Task: estimate the PBEsol result for Sr4SSe3 [R-3m] (remark: without LO-TO splitting).
Answer: highest Γ-point phonon frequency 237 cm^-1

Task: estimate the PBEsol result for Ag2Zn2TeO6 [#12] (at 16 GPa) (remark: without LO-TO splitting).
Answer: highest Γ-point phonon frequency 629 cm^-1

Q: What does r2SCAN+D3(BJ) give for HfSSe [#156] (remark: without LO-TO splitting)?
A: The highest Γ-point phonon frequency is 324 cm^-1.

Task: estimate the SevenNet-l3i5 (machine-learned potential) result for Be5STe4 [#160] (-1% biaxial strain in the (10-10) plane) (remark: without LO-TO splitting).
Answer: highest Γ-point phonon frequency 536 cm^-1